Computed values

At the DFT (r2SCAN) level, an O atom (bonded to 3 Ga; 2.80 Å from the defect) at an O vacancy (charge 0; the missing O was bonded to 3 Ga; nearest metals Ga at 1.5 Å, Ga at 1.7 Å, Ga at 1.9 Å, Ga at 3.6 Å and Ga at 3.6 Å) in amorphous oxide of In and Ga in the atomic ratio 1:5 (remark: not checked against measurements; a learned potential made the glass; with the core hole its sign may differ) shows an initial-state ΔBE(O 1s) vs. the O mean in the defect-free film of 0.34 eV and an initial-state O 1s core-level binding energy shift relative to the same atom in the defect-free structure of -0.33 eV.
At the harmonic transition-state theory on optB88-vdW//rev-vdW-DF2 level, CH₃CH₂OH* + Cl* → CH₃CH₂O* + HCl* on Mo(110) predosed to 8.0 Cl per nm² (1.12 nm² of surface per periodic cell) (remark: the same calculation in rev-vdW-DF2 missed its lab check on clean surfaces' barriers; the layer rearranges into a higher form than its reference, and a lower one may exist; the barrier may be too high, as the path starts above the reactants' lowest state; may be too fast, as any rise to the separated fragments isn't counted) shows a log10 of the forward rate constant in site⁻¹ s⁻¹ at 200 °C and unit coverages of -0.6, a log10 of the forward rate constant in site⁻¹ s⁻¹ at 300 °C and unit coverages of 1.8 and a log10 of the forward rate constant in site⁻¹ s⁻¹ at 400 °C and unit coverages of 3.4.
At the LAK on r2SCAN geometries level, an O atom (bonded to 1 In and 3 Zn; 3.75 Å from the defect) at an O vacancy holding one H (charge +1; as H on metal; the missing O was bonded to 1 In and 3 Zn; nearest metals Zn at 2.0 Å, Zn at 2.2 Å, In at 2.6 Å, Zn at 2.7 Å and Zn at 3.2 Å) in amorphous oxide of In and Zn in the atomic ratio 1:5 (remark: such values missed their lab check; a learned potential made the glass) shows a ¹⁷O quadrupolar coupling constant C_Q of -2.63 MHz.
At the DFT (r2SCAN) level, an O atom (neighbours Ga at 1.84 Å (which has 4 O), Zn at 1.92 Å (3 O), Zn at 1.93 Å (4 O); 2.82 Å from the defect) at an O vacancy holding one H (charge -1; as H on metal; the missing O was bonded to 1 Ga and 3 Zn; nearest metals Zn at 1.7 Å, Zn at 1.9 Å, Ga at 2.2 Å, Zn at 2.6 Å and Ga at 3.2 Å) in amorphous Ga-Zn oxide (Ga:Zn = 1:1) (remark: such values missed their lab check; a learned potential made the glass; metals trap two of the electrons) shows a ¹⁷O quadrupolar coupling constant C_Q of 4.59 MHz and an EFG tensor asymmetry of 0.51.
At the HISS level, C on Si's site next to F on C's site in 4H-SiC [P63mc] (on the hexagonal site of Si and the quasi-cubic site of C, net spin 0 μB at charge +3 and 1 μB at charge +2, in a metastable form at charge +3) (remark: such values missed their lab check) shows a vertical emission energy for recombination of a conduction band electron with the defect in charge state +3 of 2.21 eV, an optical ionization energy (vertical) for electron detrapping from charge +2 of 3.04 eV, an Eem^vert (h⁺ capture, initial q = +2) of 0.64 eV and a vertical photoionization energy for hole emission from charge state +3 of 1.47 eV.
At the harmonic transition-state theory on rev-vdW-DF2 level, the reaction Ni(CH2CHCH2)(Cp)* → Ni(cyclo[CCHCHCHCH])(CH2CHCH2)* + H* on Al/Ni-terminated NiAl(110) precovered with 10.7 H per nm² (0.94 nm² of surface per periodic cell) (remark: this method missed its lab check on clean surfaces' barriers; may be too fast, as any rise to the separated fragments isn't counted) shows a log10(k1/s⁻¹), forward step, T = 200 °C of 1.6, a log10(k1/s⁻¹), forward step, T = 300 °C of 3.4, a log10(k1/s⁻¹), forward step, T = 400 °C of 4.7 and a log10 of the unblocked reaction probability per gas-surface encounter at 300 °C (no blocking by the layer) of -8.9.
According to ωB97M-V with measured sublimation enthalpies, the reaction 1/8 [Al(N(CH3)2)3]2(g) + Cu(P(CH3)3)Cp(g) + 1/4 H2(g) → Cu(s) + 1/4 Al(N(CH3)2)2Cp(g) + 3/4 CpH(g) + P(CH3)3(g) + 1/4 CH3NCH2(g) (remark: this method missed its lab check) has a reaction enthalpy at 298 K of 0.32 eV.
At the HSE06 ΔSCF on r2SCAN+rVV10 geometries level, an F atom (in F5Mo; bonded to Mo; accepting an H bond from O; one of 4 alike) of reacted MoF6 (split into F5MoO (with O from the slab, on Hf) and F (on Hf)) on hydroxylated m-HfO₂(001) at a bridging OH coverage of 7.6 nm⁻² (0.95 nm⁻² coverage) (remark: not checked against measurements; other products may be lower) shows an EB(F 1s) − EB(F 1s, F bonded to Mo in MoF₆ gas) of -2.51 eV.
According to r2SCAN on r2SCAN+rVV10 geometries, a C atom (in CHO; bonded to H and O, and to O of the surface) of reacted CO (turned into CHO2 (with OH from the slab, on Ge)) on (OH + H)/Ge(100)-(2×1) (one pair per dimer, all OH on one side of the row) (0.78 nm⁻² coverage) (remark: other products may be lower; less sure, as electrons probably drifted into a level that the hole pulls down) has an atoms-in-molecules (AIM) charge on C with the core vacancy present and its charge counted of 0.45 e and a number of electrons gained by the adsorbate on core-hole formation from Bader analysis, which overestimates the charge transfer of 1.24.
At the PBEsol on HSE06 geometries level, the (Sn_Ga–Fᵢ) defect complex in wurtzite gallium(III) nitride (charge +1, spin 1/2, about C1 symmetry, nucleus: N with 3 Ga at 1.89 to 1.95 Å and 1 F at 2.16 Å, with the most spin) shows an a_iso(¹⁴N) of 23.9 MHz, a dipolar hyperfine coupling T of ¹⁴N (A∥ = A_iso + 2T) of 34.1 MHz, a CQ(¹⁴N) of 3.30 MHz and an atomic spin population (Voronoi partitioning) of 0.708 electrons.
According to hybrid DFT (HSE06), Cr_Ga in ZB gallium(III) arsenide (most stable geometry for each charge state) has a shift of the defect formation energy on -1.5% hydrostatic volume change, q = +1, Fermi level pinned at the valence band maximum of 9 meV, a shift of the defect formation energy on +1.5% hydrostatic volume change, q = +1, Fermi level pinned at the valence band maximum of -10 meV, a ΔE_form (-1% strain, uniaxial stress ∥ [110], q = +1, EF at VBM, most stable orientation) of 61 meV and a ΔE_form (+1% strain, uniaxial stress ∥ [110], q = +1, EF at VBM, most stable orientation) of 28 meV.
At the DFT (r2SCAN) level, Ca interstitial in a-TiO₂ (charge state +2, EF at midgap, averaged over the lowest-energy site of each cell) (remark: not checked against measurements; a learned potential made the glass) shows an insertion energy relative to bulk Ca of -6.75 eV and a solution energy relative to a free Ca atom of -8.86 eV.
At the hybrid DFT (HSE06) level, interstitial C near the interface of amorphous HfO2 on amorphous In3GaZn2O8 (0.9 Å into the amorphous In3GaZn2O8 from interface 2, bonded to 3 O at charge +4, bonded to 1 In + 2 O at charge +2) (remark: one site in one model) shows a net spin magnetic moment in charge state +2 of 0.00 μ_B, a length of the shortest bond formed by the C atom, with O, charge state +2 of 1.269 Å and a net atomic charge on the C atom from IAO population analysis, charge state +2 of 0.21 e.
At the ωB97M-V//ωB97X-D3(BJ) level, gaseous Ir(OOH)F5 (remark: spin-contaminated; strong spin-orbit coupling is left out) shows an energy of the quartet relative to the doublet of 11.9 kJ/mol.
At the r2SCAN+rVV10 on r2SCAN geometries level, cleavage through a sheet of Ni on Ir sites in the (111) plane of Ir [Fm-3m] (3.91 Ni per nm² or 1 per 4 primitive cells of the plane, neutral cell, cut between atomic planes 2.22 Å apart) (remark: not checked against measurements; r2SCAN probably overstates the clean faces' magnetism) shows an energy per unit cross-sectional area to cleave into two relaxed surfaces of 5.89 J m-2.
According to binary-encounter-Bethe (BEB) theory on G0W0 levels//ωB97X-D3(BJ), gaseous AlCl(NMe2)2 (name: chlorobis(dimethylamido)aluminium) (remark: not checked against measurements) has an ionization rate constant Kiz for Maxwellian electrons at Te = 2 eV of 6.8e-16 m³/s, an ionization rate constant Kiz for Maxwellian electrons at Te = 3 eV of 5.1e-15 m³/s, an ionization rate constant Kiz for Maxwellian electrons at Te = 5 eV of 3.2e-14 m³/s and an ionization rate constant Kiz for Maxwellian electrons at Te = 10 eV of 1.6e-13 m³/s.